Simulation summary

Crystal; Symmetry; System; Theory; Remark; Defect formation energy [eV]
CaMg4Sn3; P4/mmm; neutral Ca antisite on the Sn site (CaSn) (8-fold site), 32-atom cell, from the pure elements; PET-OMAD-S (machine-learned potential); -; 3.28
Hf3ZrPd2; P4mm; neutral Zr-on-Hf antisite (next to 5 Hf, 4 Pd and 4 Zr), 24-atom cell, from the pure elements; LAK; doubtful: it includes the strain energy of another functional's geometry; 0.10
LaRh2Cu4; I4/mmm; neutral La-site vacancy (VLa), 28-atom cell, from the pure elements; MS1; doubtful: it includes the strain energy of another functional's geometry; 3.55
Ba2Ag3ZnAl4; P-4m2; neutral Zn antisite on the Al site (ZnAl) (site 3 of 3), 30-atom cell, from the pure elements; hybrid DFT (HSE06); doubtful: it includes the strain energy of another functional's geometry; -0.11
W7MoN8; P2; neutral W-site vacancy (VW) (site 4 of 4), 32-atom cell, from the pure elements; DFT (PBEsol); -; -2.17
Cd3Zn2S3Se2; Imm2; neutral Cd vacancy (next to 2 S and 2 Se), 30-atom cell, from the pure elements; hybrid DFT (HSE06); doubtful: it includes the strain energy of another functional's geometry; 3.42
NbW2MoTe8; P3m1; neutral Mo antisite on the W site (MoW) (site 1 of 2), 36-atom cell, from the pure elements; DFT (r2SCAN); doubtful: it includes the strain energy of another functional's geometry; -0.67
tetragonal perovskite BaTiO3; -; neutral O-site vacancy (VO) (next to 2 Ti), 30-atom cell, from the pure elements; DFT (PBEsol); doubtful: the cell, or its vacuum, may be too small for this result; 5.49
Ge2Si; Cm; neutral Ge-site vacancy (VGe) (site 1 of 8), 72-atom cell, Ge-rich; r2SCAN+rVV10; doubtful: a label or description may not fit the structure that was computed; 3.03
Hf4TiS10; P-3m1; neutral Hf-site vacancy (VHf) (site 1 of 2), 45-atom cell, from the pure elements; rVV10; -; 7.13
RuPt2; I4/mmm; neutral H in an interstitial position (H_i), 27-atom cell, Ru-rich; AM05; doubtful: it includes the strain energy of another functional's geometry; 0.56
FrCuCl3; C2/c; neutral Fr-site vacancy (VFr), 30-atom cell, from the pure elements; hybrid DFT (HSE06); doubtful: it includes the strain energy of another functional's geometry; 5.58
HfWSi; Pnma; neutral Si-site vacancy (VSi), 24-atom cell, from the pure elements; DFT (r2SCAN); -; 3.90
Y5Sc3Sb8; R-3m; neutral Y vacancy (site 2 of 3), 32-atom cell, from the pure elements; PET-OMat-S (machine-learned potential); -; 4.18
HfSeTe; C2/m; neutral Te vacancy, 36-atom cell, from the pure elements; PET-OMat-S (machine-learned potential); doubtful: it includes the strain energy of another functional's geometry; 2.02
CaLa2Ag6; P6/mmm; neutral Ag-site vacancy (VAg), 27-atom cell, from the pure elements; PET-MAD-S 1.6 (machine-learned potential); -; 0.90
Hf2Zr2CN3; R-3m; neutral Hf-site vacancy (VHf), 32-atom cell, from the pure elements; DFT (LDA); doubtful: it includes the strain energy of another functional's geometry; 3.70
MgZnGa4O8; R3m; neutral O-site vacancy (VO) (next to 4 Ga), 28-atom cell, from the pure elements; TM; doubtful: it includes the strain energy of another functional's geometry; 5.13
Mg2CdZnTe4; Cm; neutral Cd antisite on the Zn site (CdZn), 32-atom cell, from the pure elements; SevenNet-0 (machine-learned potential); -; 0.01
Ta3WS7Se; Cm; neutral Ta-site vacancy (VTa) (site 3 of 3), 36-atom cell, from the pure elements; SOGGA; doubtful: it includes the strain energy of another functional's geometry; 6.15
Ca2Pd6As3; P31m; neutral As antisite on the Pd site (AsPd) (10-fold site), 33-atom cell, from the pure elements; TM; doubtful: it includes the strain energy of another functional's geometry; 0.26
LiAg2SbS4; I-4; neutral S vacancy, 32-atom cell, from the pure elements; DFT (PBEsol); -; 0.59
Sr2WAgO6; C2/m; neutral H in an interstitial position (H_i), 30-atom cell, from the pure elements; hybrid DFT (HSE06); doubtful: it includes the strain energy of another functional's geometry; -1.62
MgO; Ibam; neutral H interstitial, 48-atom cell, Mg-rich; vdW-DF3-opt2; doubtful: it includes the strain energy of another functional's geometry; 2.22
Cd4SeTe3; Pm; neutral Cd-on-Te antisite (site 4 of 6), 32-atom cell, from the pure elements; DFT (r2SCAN); -; 2.95
Mo4S5Se3; P3m1; neutral Se antisite on the S site (SeS) (site 1 of 5), 36-atom cell, from the pure elements; r2SCAN+D3(BJ); -; 0.43
GeSi7; Pmn21; neutral Ge-site vacancy (VGe), 32-atom cell, Si-rich; DFT (LDA); doubtful: it includes the strain energy of another functional's geometry; 3.13
Nb2CN; P3m1; neutral C-site vacancy (VC) (site 2 of 2), 32-atom cell, from the pure elements; r2SCAN+SOC; -; 1.29
SrMg2Ir4Si4; I-42m; neutral Ir vacancy, 33-atom cell, from the pure elements; rev-vdW-DF2; doubtful: it includes the strain energy of another functional's geometry; 2.26
In2AlP2As; P3m1; neutral In vacancy (site 1 of 4), 48-atom cell, from the pure elements; PET-OMat-S+D3(BJ) (machine-learned potential); -; 2.69
Fr4IrO4; C2/m; neutral Fr-site vacancy (VFr) (4-fold site), 36-atom cell, from the pure elements; mBEEF; "not the ground state; doubtful: it includes the strain energy of another functional's geometry"; 0.87
HfGe3O8; C2/m; neutral O-site vacancy (VO) (site 3 of 3), 36-atom cell, from the pure elements; MACE-MPA-0 (machine-learned potential); -; 4.32